Crystal, Symmetry, Functional, E_form [eV per atom]
Bi2S2Se, Immm, PET-OMat-S (machine-learned potential), -0.3
Co3VSe6, "R-3, No. 148", SevenNet-0 (machine-learned potential), -0.4
SbAlB2P4, "P3m1, No. 156", GGA-PBEsol, 0.0
Sn5Al6, "R-3c, No. 167", MACE-MPA-0 (machine-learned potential), 0.2